Compound, Symmetry, Method, Site magnetic moment (max.) [μB], μ_0M_s [T], Energy change from FM to the most stable non-FM ordering [meV per magnetic atom]
orthorhombic Sc₂Eu₂O₅, Ima2, DFT-r2SCAN, 6.67, 1.24, 1
monoclinic MnAgF₄, P2₁/c, r2SCAN+rVV10, 3.26, 0.60, 1